DFT results

[r2SCAN meta-GGA] monoclinic ReSrO3 (C2/m): net moment = 0.00 μB per atom
[r2SCAN meta-GGA] triclinic ZnAu2Ba8 (P1): net moment = 0.03 μB per atom
[r2SCAN+U] cubic Rh2Mn2O7 (Fd-3m): net moment = 0.55 μB per atom
[r2SCAN meta-GGA] monoclinic TiHf2ScP4 (P2/m): net moment = 0.00 μB per atom